Compound & Symmetry & Case & Method & Bader charge of Ir (in the lowest state) [e] & Magnetic moment of Ir (in the lowest state) [μB] & Relaxation volume (in the lowest state) [Å³] & Shortest Ir-B distance (in the lowest state) [Å] \\
\hline
NbB2 & No. 191 & iridium diffusing by the vacancy mechanism, on the Nb sublattice, in a pair with one Nb vacancy & DFT (r2SCAN) & -0.28 & 0 & -2.8 & 2.12 \\